DFT results

copper tin oxide Cu3Sn4O12 in Im-3, No. 204, Ge replacing Sn, 25% Ge by SCAN → density of states within about 0.4 eV of the Fermi level 0.219 states/eV per atom, spin polarisation near the Fermi level 97.00 %, net spin moment of the cell 1 μB, largest spin moment on one atom 0.255 μB